Calculations on W3Mn3B4 (Amm2) (+1% uniaxial strain along [001]) with optB86b-vdW yield a magnetic moment of 0.5 Bohr magnetons per atom.